Compound  Space group  System  Theory  Remark  Axial ⁵³Cr hyperfine coupling b (A∥ = a + 2b) [MHz]
rutile TiO2  P42/mnm, #136  substitutional Cr on the Ti site (CrTi), charge 0, spin 1, about C2 symmetry, nucleus: Cr with 6 O at 1.76 to 2.08 Å, part of the defect and with the most spin  r2SCAN on HSE06 geometries  transition-metal guests' couplings missed their lab check; the orbital term is left out, and may be large; in a test radical the isotropic part was over 25% off the all-electron value  -8.56